First-principles data

HF + CF₃COOH (T = 230 °C, p = 20000 Pa); B3LYP-D3(BJ) (remark: the pressure is the additive's, beside 1,000 Pa of HF); nitride-surface TS energy for the helper-assisted pathway: -0.45 eV